Computed values

According to r²SCAN+rVV10, monoclinic PbSnMo2S6 in #3 has a theoretical density of 5.53 g/cm³, a signed distance to the hull of all other phases (positive above) of 32 meV atom⁻¹ and a crystal binding energy relative to isolated atoms of 4.50 eV per atom.